{"formula": "Ga4IrRh2Sr", "sg": "R-3m", "xc": "r2SCAN meta-GGA", "E_f [eV/atom]": -0.61}
{"formula": "As4ScSr2Zr", "sg": "P2/m", "xc": "r2SCAN+rVV10", "E_f [eV/atom]": -1.36}
{"formula": "C15H14ClCuN3O6", "sg": "P-1", "xc": "r2SCAN+rVV10", "E_f [eV/atom]": -0.21}
{"formula": "KNi4(PO4)3", "sg": "Pnnm", "xc": "r2SCAN+U", "E_f [eV/atom]": -2.08}
{"formula": "AgAu2Cd2MgY3", "sg": "Amm2", "xc": "r2SCAN meta-GGA", "E_f [eV/atom]": -0.63}
{"formula": "C28H34CuN4O6", "sg": "P-1", "xc": "r2SCAN+rVV10", "E_f [eV/atom]": -0.23}
{"formula": "NaZnVO4", "sg": "I-4", "xc": "r2SCAN meta-GGA", "E_f [eV/atom]": -2.23}
{"formula": "Mn2NZn", "sg": "Cmcm", "xc": "r2SCAN meta-GGA", "E_f [eV/atom]": -0.39}
{"formula": "Cs2AgAmI6", "sg": "Fm-3m", "xc": "r2SCAN+rVV10", "E_f [eV/atom]": -1.32}
{"formula": "Ga4Rh5Zr", "sg": "P4/mmm", "xc": "r2SCAN meta-GGA", "E_f [eV/atom]": -0.76}
{"formula": "Br7Cs3Mo", "sg": "Cm", "xc": "r2SCAN+U+rVV10", "E_f [eV/atom]": -1.41}
{"formula": "Bi3In5S12", "sg": "Ia-3d", "xc": "r2SCAN+rVV10", "E_f [eV/atom]": -0.59}
{"formula": "In2Ti3Zn", "sg": "P4/mmm", "xc": "r2SCAN meta-GGA", "E_f [eV/atom]": -0.26}
{"formula": "HfTi2Si", "sg": "Cmcm", "xc": "r2SCAN meta-GGA", "E_f [eV/atom]": -0.54}
{"formula": "Cl6ScU", "sg": "C2/m", "xc": "r2SCAN+rVV10", "E_f [eV/atom]": -2.34}
{"formula": "K2RuBr4Cl2", "sg": "C2/m", "xc": "r2SCAN+rVV10", "E_f [eV/atom]": -1.27}
{"formula": "AgP2Pt5", "sg": "Immm", "xc": "r2SCAN meta-GGA", "E_f [eV/atom]": -0.30}
{"formula": "CoLi4O6Pt", "sg": "C2", "xc": "r2SCAN+U", "E_f [eV/atom]": -1.62}
{"formula": "C15H18BrNO3", "sg": "P21", "xc": "r2SCAN+rVV10", "E_f [eV/atom]": -0.15}
{"formula": "CeSn6Th", "sg": "P4/mmm", "xc": "r2SCAN meta-GGA", "E_f [eV/atom]": -0.48}
{"formula": "Br4CoMg", "sg": "C2/m", "xc": "r2SCAN+U+rVV10", "E_f [eV/atom]": -1.19}
{"formula": "K8(H6TeO6)(P8O24)·2H2O", "sg": "P-1", "xc": "r2SCAN meta-GGA", "E_f [eV/atom]": -1.99}
{"formula": "NaCuI2Br6", "sg": "P-1", "xc": "r2SCAN+rVV10", "E_f [eV/atom]": -0.44}
{"formula": "Mg4Pd2Zn3", "sg": "P-3m1", "xc": "r2SCAN meta-GGA", "E_f [eV/atom]": -0.37}